We ran PBEsol on tetragonal YScAs [P4/nmm, #129] and found that its average volume per atom is 21 Å³ per atom.